{"compound": "Sr3AsN", "space_group": "Pnma, #62", "method": "DFT (r2SCAN)", "volume per atom [A^3/atom]": 26.4}